Task: estimate the HSE06 result for Bi₄Co₃NiZr₄ (No. 215).
Answer: E_form -0.40 eV per atom

Task: estimate the revTPSS result for Te substituting for Br in CsBrF6 (R-3m) (1 in 4) (remark: doubtful: it includes the strain energy of another functional's geometry).
Answer: ΔE_sub -6.10 eV

Task: estimate the vdW-DF2 result for the (0001) surface of Pt₃Sn (No. 194) (slab thickness = 6.9 Å).
Answer: density of states within about 0.2 eV of the Fermi energy 0.994 states/eV per atom

Q: What does r2SCAN give for the (101) surface of Ag₃Cu₇ (No. 123) (slab thickness = 5.6 Å) (remark: doubtful)?
A: The density of states within about 0.2 eV of the Fermi energy is 0.347 states/eV per atom.

Q: What does PBEsol give for the (100) surface of BaP₂RhRu (No. 119) (slab thickness = 7.9 Å)?
A: The surface formation energy is 1.49 J m-2.

Task: estimate the PBEsol result for La2PoTe (P4/mmm).
Answer: density of states within about 0.4 eV of the Fermi energy 0.698 states/eV per atom and enthalpy of mixing ΔH_mix from the Fm3̄m end members LaPo and LaTe 8.020 meV atom⁻¹

Q: What does BEEF-vdW give for the (001) surface of Ge₂NaO₆Sc pyroxene (slab thickness = 8.0 Å)?
A: The conduction band minimum below the vacuum level is 4.16 eV.

Task: estimate the HSE06 result for Co₂CuNb (No. 225).
Answer: density of states within about 0.4 eV of the Fermi energy 0.229 states/eV per atom

Task: estimate the rVV10 result for Ta at the Hf position (next to 6 Te) in Hf₂SeTe₅Zr (No. 156) (site fraction 1/8).
Answer: ΔE_sub 1.67 eV

Task: estimate the OFR2 result for K at the Ba position (site 1 of 2) in Ba₃Fe₂O₉Zn (No. 164) (site fraction 1/6).
Answer: density of states within about 0.4 eV of the Fermi energy 0.277 states/eV per atom, spin polarisation of the electronic states near the Fermi level -54.63 %, total spin magnetic moment of the cell 13.26 Bohr magnetons and largest single-site spin moment (m_max) 2.327 Bohr magnetons

Q: What does HSEsol give for the (100) surface of MoAl (P4/nmm) (9.6 Å film)?
A: The vacuum work function is 4.04 eV.

Task: estimate the HISS result for a 2D slab of NiO₂ (nickel dioxide).
Answer: ionization potential (IP) 10.58 eV

Q: What does r2SCAN give for neutral antisite Fe on the vanadium sublattice in FeGaSe₈V₃ (No. 160) (simulation box of 26 atoms)?
A: The mean outward NN displacement Δr around the defect is 0.027 Å.

Q: What does PBEsol give for In₅PdZr (No. 123)?
A: The density of states within about 0.4 eV of the Fermi energy is 0.463 states/eV per atom, the Hill-averaged shear modulus G_H is 25.15 GPa, the E_Hill is 68.75 GPa, the elastic modulus C11 is 121.9 GPa, the elastic modulus C12 is 56.71 GPa and the elastic modulus C13 is 74.51 GPa.

Q: What does PBEsol give for a slab cut parallel to the (100) plane of BaSe₄TiZn (~12 Å thick, indexed on the ordered crystal's axes, outermost Se replaced by Te)?
A: The computed E_g^dir is 1.478 eV.

Q: What does r2SCAN give for Mg₂Pd₄Sc₃ (No. 164)?
A: The density of states within about 0.2 eV of the Fermi energy is 0.700 states/eV per atom.